DFT results

## amorphous In-Ga oxide (In:Ga = 1:1), O atom (bonded to 1 In and 2 Ga at 1.83 to 2.08 Å), defect-free, quenched sample 6
HSE06 on r²SCAN geometries results
remark: such values missed their lab check; a learned potential made the glass
¹⁷O C_Q: 5.79 MHz

## polar orthorhombic HfO2 (space group 29) with cation-site La at 6.25% and compensating O vacancies on 1.56% of the O sublattice, in-plane cell vectors of the polar phase's (001) plane scaled by +3% biaxial strain, own orientation of lowest energy, one special quasi-random Hf30La2O63 cell
DFT-r2SCAN results
remark: not checked against measurements
shortest cell edge in the pseudocubic setting: 5.020 Å
pseudocubic lattice parameter bpc, with apc ≤ bpc ≤ cpc: 5.208 Å
longest edge of the pseudocubic cell: 5.439 Å

## hexagonal boron nitride, C(B)-Al(B) associate, defect charge -1, lattice constants taken from experiment
DFT-r2SCAN results
average Bader charge of 2 B atoms 3.6 Å from the defect center: 2.21 e
net Bader charge of one nitrogen atom located 3.7 Å from the centre of the defect: -2.21 e
net Bader charge of one boron atom located 4.2 Å from the centre of the defect: 2.22 e
net Bader charge of one boron atom located 4.4 Å from the centre of the defect: 2.21 e

## amorphous oxide of Ga and Zn in the atomic ratio 2:1, O atom (bonded to 1 Ga and 3 Zn; 3.46 Å from the defect) at an O vacancy with one H 2.5 Å away (charge -1; as H on metal; the missing O was bonded to 2 Ga and 2 Zn; the metals nearest to the vacant site are Zn at 1.6 Å, Ga at 2.1 Å, Ga at 2.2 Å, Zn at 2.4 Å and Ga at 3.6 Å)
LAK on r²SCAN geometries results
remark: such values missed their lab check; a learned potential made the glass; metals trap two of the electrons
¹⁷O C_Q: 1.00 MHz